PBEsol predicts that a tungsten dopant on a copper site in GeCu2O4 (Fddd) (substituted fraction x = 1/8) (remark: doubtful: the moment doesn't fit the electron count, so bands are partly filled on this k-mesh) has a total magnetization of the cell of 1.125 μ_B and a maximum spin magnetic moment on a single atom of 0.543 μ_B.
SOGGA predicts that a zinc dopant on a palladium site in WPd12 (Im-3) (substituted fraction x = 1/24) (remark: doubtful: it includes the strain energy of another functional's geometry) has an energy of substitution of -0.99 eV.